ωB97X-D3(BJ) run on the gas-phase ligand exchange MoOF4 + SiH2I2 → MoOF3I + SiH2FI finished: relative entropy of the transition state with respect to the separated reactants at 298 K and 1 bar, singlet pathway = -176.0 J/(mol K), ZPVE correction to ΔH‡ (singlet path, separated-reactant reference) = 2.0 kJ/mol
ωB97X-D3(BJ) run on gas-phase ligand exchange Ru(CH3)Cp(CO)2 + AlCl3 → Ru(CH3)Cl(CO)2 + AlCpCl2 finished: relative entropy ΔS of the singlet TS in step 1 of 2 at 298 K and 1 bar (separated reactants as zero) = -172.0 J/(mol K), ZPE correction to the TS enthalpy relative to the isolated reactants (singlet surface, step 1 of 2) = -1.2 kJ/mol
ωB97X-D3(BJ) (ωB97X-V for some structures) run on vapor-phase oxidative addition (OA) step Ru(C₆H₆) + CH₄ → RuH(C₆H₆)(CH₃) (remark: spin-contaminated) finished: relative entropy ΔS of the singlet TS in step 2 of 2 at 298 K and 1 bar (separated reactants as zero) = -127.1 J/(mol K), ZPE correction to the TS enthalpy relative to the isolated reactants (singlet surface, step 2 of 2) = -1.9 kJ/mol
ωB97X-D3(BJ) run on vapor-phase ligand metathesis of ReF₆ with BH₃ giving ReHF₅ and BH₂F finished: transition-state entropy at 298 K and 1 bar (relative to the separated reactants, doublet path, step 1 of 2) = -128.6 J/(mol K), zero-point contribution to the transition-state enthalpy (relative to the separated reactants, doublet path, step 1 of 2) = 14.1 kJ/mol
ωB97X-D3(BJ) run on vapor-phase oxidative addition (OA) step RuCl₂(CO)₂ + CH₄ → RuH(CH₃)Cl₂(CO)₂ finished: relative entropy ΔS of the singlet TS in step 1 of 2 at 298 K and 1 bar (separated reactants as zero) = -98.4 J/(mol K), ZPE correction to the TS enthalpy relative to the isolated reactants (singlet surface, step 1 of 2) = 2.3 kJ/mol
ωB97X-D3(BJ) run on vapor-phase ligand metathesis of ReF₆ with TiCl₄ giving ReClF₅ and TiCl₃F finished: transition-state entropy at 298 K and 1 bar (relative to the separated reactants, doublet path, step 2 of 2) = -173.8 J/(mol K), zero-point contribution to the transition-state enthalpy (relative to the separated reactants, doublet path, step 2 of 2) = 7.3 kJ/mol
ωB97X-D3(BJ) run on bimolecular gas-phase insertion step SiF₂ + NiCl₂ → Ni(SiClF₂)Cl finished: transition-state entropy at 298 K and 1 bar relative to the separated reactants, triplet path, step 2 of 2 = -154.4 J/(mol K), ZPVE correction to ΔH‡ (triplet path, step 2 of 2, separated-reactant reference) = 6.2 kJ/mol
ωB97X-D3(BJ) run on protonolysis reaction Ta(OH)₂Br₃(g) + H₂O(g) → Ta(OH)₃Br₂(g) + HBr(g) finished: relative entropy ΔS of the singlet TS in step 1 of 2 at 298 K and 1 bar (separated reactants as zero) = -161.0 J/(mol K), ZPE correction to the TS enthalpy relative to the isolated reactants (singlet surface, step 1 of 2) = 7.7 kJ/mol
ωB97X-D3(BJ) run on the gas-phase ligand exchange Co(Me-amd)2 + BH3 → CoH(Me-amd) + BH2N(C(CH3)(NCH3))(CH3), Me-amd: N,N'-dimethylacetamidinate finished: transition-state entropy at 298 K and 1 bar (relative to the separated reactants, quartet path, step 2 of 2) = -157.1 J/(mol K), zero-point contribution to the transition-state enthalpy (relative to the separated reactants, quartet path, step 2 of 2) = 11.5 kJ/mol
ωB97X-D3(BJ) run on vapor-phase ligand metathesis of WO(CH₃)₂F₂ with Al(CH₃)₃ giving WO(CH₃)₃F and Al(CH₃)₂F finished: relative entropy ΔS of the singlet TS in step 2 of 2 at 298 K and 1 bar (separated reactants as zero) = -195.6 J/(mol K), ZPE correction to the TS enthalpy relative to the isolated reactants (singlet surface, step 2 of 2) = 11.4 kJ/mol
ωB97X-D3(BJ) run on gas-phase reaction Ru(C2H5)Cp(CO)2 + Si(OH)(OSiH3)3 → Ru(C2H5)(OH)(CO)2 + Si(OSiH3)3(cyclo[CHCHCHCHCH]), second reactant: a molecular model of a lone silanol; surface modeled: silica (remark: another of the model's groups binds in the highest saddle, which may lie too low) finished: relative entropy ΔS of the singlet TS in step 2 of 2 at 298 K and 1 bar (separated reactants as zero) = -253.2 J/(mol K), ZPE correction to the TS enthalpy relative to the isolated reactants (singlet surface, step 2 of 2) = 6.0 kJ/mol
ωB97X-D3(BJ) run on gas-phase reaction Ru(C2H5)Cp(CO)2 + Si(NH2)(OSiH3)3 → Ru(NHSi(OSiH3)3)Cp(CO)2 + C2H6, second reactant: a molecular model of an amino group on oxide; surface modeled: silicon oxynitride finished: relative entropy ΔS of the singlet TS in step 2 of 3 at 298 K and 1 bar (separated reactants as zero) = -202.1 J/(mol K), ZPE correction to the TS enthalpy relative to the isolated reactants (singlet surface, step 2 of 3) = 4.1 kJ/mol
ωB97X-D3(BJ) run on the gas-phase ligand exchange ReF6 + BCl3 → ReClF5 + BCl2F finished: transition-state entropy at 298 K and 1 bar (relative to the separated reactants, doublet path, step 2 of 2) = -170.0 J/(mol K), zero-point contribution to the transition-state enthalpy (relative to the separated reactants, doublet path, step 2 of 2) = 7.0 kJ/mol